DFT results

PET-OMat-S (machine-learned potential) predicts that Pb3CdSeTe3 in Pmmm (remark: without LO-TO splitting) has a highest-frequency Γ mode without LO–TO splitting of 120 cm-1.